According to r2SCAN+rVV10, ordered In3Se3.5S0.5 (#12) (dopants on nearby sites) has a density of states within about 0.4 eV of the Fermi level of 0.169 states/eV per atom.

At the HSE12s level, Ta2RuNiSn2 (I-42d) shows a bulk modulus of 180 GPa.